Computed values

## Bi4Sc5Te (100) surface (I4/m), terminated by a half layer of ScTe over ScBi
r2SCAN+rVV10 results
displacement of surface scandium atoms away from the middle of the slab: -0.34 Å
displacement of surface tellurium atoms away from the middle of the slab: 0.08 Å

## O4Sc2Zn (100) surface (Fd-3m), terminated by a half layer of Zn over Sc2O4, from the bulk band edges
r2SCAN results
ionization potential (IP): 5.93 eV

## cubic spinel zinc indate, O monovacancy
HSE06 results
remark: further charges may be stable
double donor level (2+/+) above E_v: 2.31 eV
double donor level (2+/+) below E_c: 0.64 eV
donor level (+/0) above E_v: 2.57 eV
donor level (+/0) below E_c: 0.38 eV

## ZnGe0.25Sn0.75P2 (I-42d), statistically disordered mixed crystal
r2SCAN results
average nearest-neighbor distance d(Sn–P): 2.51 Å
average nearest-neighbor distance d(Ge–P): 2.36 Å

## HfZrO4 (Pc), La on Hf's site next to Mg on Hf's site, an ordered alloy
HSE06 results
remark: the host may rearrange around Mg_Hf(+1); a lower state of Mg_Hf(+1) may be missing
binding energy of the complex (La_Hf (q = -1) + Mg_Hf (q = +1) → (La_Hf-Mg_Hf) (q = 0), energy released on pairing): 1.31 eV

## aluminum trifluoride (Pm-3m), F monovacancy
DD-RSH-CAM results
remark: The perfect crystal gains by a distortion that a defect or a carrier set off in another calculation, so it is probably unstable at 0 K, and these numbers are for the undistorted form
donor level (+/0) above E_v: 10.82 eV
donor level (+/0) below E_c: 4.49 eV
acceptor level (0/-) above E_v: 11.32 eV
acceptor level (0/-) below E_c: 3.99 eV

## ZnBeSe2 (Pmc21), (110) surface, ending in ZnBeSe2 over ZnBeSe2
r2SCAN results
displacement of surface beryllium atoms away from the middle of the slab: -0.56 Å
displacement of surface zinc atoms away from the middle of the slab: -0.48 Å

## 3C-silicon carbide, interstitial Ta (Ta_i) diffusion, charge state +1
RPA+ on r2SCAN's orbitals results
remark: r2SCAN's barrier changed by -0.30 eV from the smaller supercell to the larger, so it may not be converged in the cell's size; In r2SCAN, at the lowest form, the triplet lies only +0.33 eV from the closed shell before it relaxes, and it has a path only in the smaller cell; r2SCAN's gap at that k-point is only 0.44 eV in one structure, and the RPA is unsure at small gaps; this method missed its lab check
migration energy E_m for 3D transport: 1.16 eV

## Al4NiRu3 (011) surface (Pmmm), terminated by a half layer of NiAl over RuAl
r2SCAN results
WF: 4.12 eV

## Ru2B3 (P63/mmc), dilute Cu solute
r2SCAN results
remark: it replaces Ru
solution energy E_sol at solute saturation: 2.08 eV
ΔV: -0.7 Å³ per solute atom

## Nd(IO3)3 (P21/c), Eu on Nd's site
r2SCAN with HSE06 band edges results
zero-phonon transition energy for hole capture by the q = -1 defect: 3.21 eV
Franck–Condon shift for hole capture at charge -1: 0.48 eV
average phonon energy ⟨ħω⟩ for hole trapping at a defect of charge -1: 55 meV
HR factor S, lower limit (h⁺ capture, charge state -1): 8.7
classical barrier ΔE_b for non-radiative hole capture in the -1 charge state: 3.85 eV
free-to-bound emission peak (radiative hole capture, initial q = -1): 2.73 eV

## MgSe2Zn (Pmn21), Zn-on-Se antisite, Wyckoff position 2a (0, 0.43, 0.13)
r2SCAN+rVV10 with HSE06 band edges results
double donor level (2+/+) above E_v: 1.41 eV
double donor level (2+/+) below E_c: 1.60 eV
donor level (+/0) above E_v: 1.84 eV
donor level (+/0) below E_c: 1.17 eV
acceptor level (0/-) above E_v: 2.42 eV
acceptor level (0/-) below E_c: 0.59 eV

## Se3TeZn4 (P-43m), Te monovacancy, Δμ at the growth limit of lowest defect ΔH_f
r2SCAN+rVV10 with HSE06 band edges results
remark: further charges may be stable
formation energy (E_F = E_g/2): 2.30 eV

## Al3As4In (P-43m), In-site Sn
r2SCAN with HSE06 band edges results
zero-phonon transition energy for hole capture by the q = 0 defect: 1.97 eV
Franck–Condon shift for hole capture at charge 0: 0.14 eV
average phonon energy ⟨ħω⟩ for hole trapping at a defect of charge 0: 29 meV
HR factor S, lower limit (h⁺ capture, charge state 0): 4.7
classical barrier ΔE_b for non-radiative hole capture in the 0 charge state: 6.21 eV
free-to-bound emission peak (radiative hole capture, initial q = 0): 1.83 eV

## magnesium telluride (110) surface (P42/mnm), terminated by a half layer of Mg2Te2 over Mg, from the bulk band edges
HSE06 results
CBM depth below vacuum: 3.36 eV

## D03 Fe3Co (Fm-3m), (111) surface, ending in Fe over Fe and Co
r2SCAN results
WF: 3.67 eV